Calculated properties

tetragonal TaNi2(001) with a hexagonal Mg(10-10) overlayer / r²SCAN+rVV10 / work of separation 3.19 J/m² / shortest distance across 2.61 Å / contact potential -1.64 eV
P-6m2 MoP(10-10) on I-4 ZnGa2S4(100) / r²SCAN+rVV10 (remark: this method failed a lab check: work of separation) / work of separation 0.395 J/m²
cubic BaZrO3(110) with a hexagonal Ti5Si3(10-10) overlayer / r²SCAN+rVV10 (remark: this method failed a lab check: work of separation) / work of separation 2.49 J/m²
rhombohedral GaBO3(10-11) with an orthorhombic GeF2(011) overlayer / r²SCAN+rVV10 / work of separation 0.641 J/m² / shortest distance across 1.90 Å / interface dipole -0.370 eV
cubic CoSi2(111) with a hexagonal WC(11-20) overlayer / r²SCAN+rVV10 / work of separation 3.67 J/m² / shortest distance across 1.85 Å / contact potential -0.485 eV
cubic CuS2(100) with a hexagonal PtSb(10-10) overlayer / r²SCAN+rVV10 / work of separation 0.526 J/m² / shortest distance across 2.81 Å / contact potential -0.707 eV
Fm-3m Pt(111) on P-3m1 Ni2In3(0001), fit 2 / r²SCAN+rVV10 / work of separation 3.32 J/m² / shortest distance across 2.55 Å / contact potential 1.33 eV
cubic YPt3(111) with a cubic CoSi2(111) overlayer / r²SCAN+rVV10 / work of separation 3.50 J/m² / shortest distance across 2.33 Å / contact potential 0.811 eV
I4/m Ti4O5(100) on I-4 BPO4(100) / r²SCAN+rVV10 (remark: this method failed a lab check: work of separation) / work of separation 1.80 J/m²
cubic InSb(110) with a cubic CsHgF3(110) overlayer / r²SCAN+rVV10 / work of separation 1.08 J/m² / shortest distance across 2.06 Å / interface dipole 1.16 eV
tetragonal Mo5Ge3(101) with a hexagonal Mg(0001) overlayer / r²SCAN+rVV10 / work of separation 2.22 J/m² / shortest distance across 2.62 Å / contact potential -0.610 eV
orthorhombic TiSi(210) with an orthorhombic V3B4(001) overlayer / r²SCAN+rVV10 / work of separation 3.85 J/m² / shortest distance across 2.17 Å / contact potential -0.673 eV